First-principles data

With r2SCAN with a full core hole, we obtain for an O atom (neighbours In at 2.16 Å (which has 5 O), In at 2.16 Å (5 O), Ga at 2.17 Å (5 O), In at 2.24 Å (6 O)) in In-Ga-Zn oxide (amorphous, 3:1:2 metal atomic ratio) (defect-free, quenched sample 4, 1 eV broadening, energy scale calibrated to ZnO's measured peak) (remark: not checked against measurements; a learned potential made the glass) an O K-edge XANES peak height (absolute cross section, peak 1 of 3) of 0.74 Mb, a cross section at the 2nd of 3 maxima in the O K-edge NEXAFS of 0.55 Mb and an O K-edge XANES peak cross-section (peak 3 of 3) of 1.05 Mb.
With RPBE, we obtain for atomic Cl adsorbed on Mo(110), with half a layer of O in threefold hollows (2×1) (coverage 0.89 per nm²) (remark: not checked against measurements) an electronic adsorption energy ΔE_ads, exothermic negative of -3.22 eV and an energy of adsorption from half an isolated Cl2 molecule of -1.92 eV.
Calculations on SiMe2(NMe2)2 adsorbed on α-cristobalite SiO2(101) with 4.9 single silanols per nm² (coverage 0.61 per nm², intact) with rev-vdW-DF2//r2SCAN+rVV10 (remark: the same calculation in r2SCAN+rVV10 missed its lab check) yield an electronic adsorption energy ΔE_ads, exothermic negative of -0.96 eV.
With LAK on r2SCAN geometries, we obtain for an O atom (neighbours In at 2.09 Å (which has 5 O), Ga at 2.11 Å (5 O), In at 2.28 Å (5 O), In at 2.31 Å (6 O); 2.58 Å from the defect) at an O vacancy (charge +1; the missing O was bonded to 3 In and 1 Ga; nearest metals In at 1.9 Å, In at 2.0 Å, Ga at 2.4 Å, In at 2.8 Å and Zn at 3.3 Å) in In-Ga-Zn oxide (amorphous, 2:1:1 metal atomic ratio) (remark: a learned potential made the glass; it may ionize in a larger cell; this form is never the stable one in HSE06) an integrated s spin density within the atom's PAW sphere of 0.008 electrons and a p-orbital spin population in the atom's PAW sphere of 0.049 electrons.
With r2SCAN+rVV10, we obtain for the reaction O-H* + MoOF4 → O-MoOF3* + HF on (0001) surface of β-Si3N4 with 6.0 OH and 6.0 NH groups per square nanometre (1.50 nm² cell) (remark: this method missed its lab check on barriers; from a constrained structure, not a true saddle; includes a surface proton's move; the slab has a lower form) a barrier height measured from the adsorbed state of 1.16 eV.
With rev-vdW-DF2, we obtain for an adlayer of MoCp on Mo/Si-terminated tetragonal MoSi2(110) (1.61 nm² cell) (remark: not checked against measurements; at best metastable in rev-vdW-DF2; a forced packing, past saturation; lies above a mixture of thinner and denser layers in rev-vdW-DF2) a ΔEf per adsorbate at 5.0 nm^-2 vs. Mo(s), CH4(g), H2(g), mean of 5.74 eV.
With scalar-relativistic r2SCAN, we obtain for an isolated pair of neutral H and Zr atoms (lowest electronic state found) an E(next) − E(lowest) for the electron configurations found at R = 1.2 Å of 0.02 eV, an E(next) − E(lowest) for the electron configurations found at R = 1.3 Å of 0.05 eV, an E(next) − E(lowest) for the electron configurations found at R = 1.4 Å of 0.05 eV and an E(next) − E(lowest) for the electron configurations found at R = 1.5 Å of 0.05 eV.
With rev-vdW-DF2, we obtain for F adlayer on the Si-terminated Mo3Si(110) surface (1.35 nm² cell) (remark: the surface itself rearranges; at best metastable in rev-vdW-DF2; may be far too high, as forms that rebuild the surface were set aside) a Φ(θ = 20.0 nm⁻²) of 6.54 eV and a q_Bader per adsorbate (average, 20.0 nm⁻²) of -0.82 e.